DFT results

tetragonal Mn₄AlZn₃ (I4/mmm); DFT-PBEsol; bulk modulus B 132 GPa
tetragonal Ti₄MoWCr₆ (I4/mmm); DFT-PBEsol; bulk modulus B 206 GPa
orthorhombic Pt₅Zn₃ (Cmmm); MACE-MPA-0 (machine-learned potential); bulk modulus B 187 GPa
orthorhombic TaNbNi (Fmmm); DFT-PBEsol; bulk modulus B 221 GPa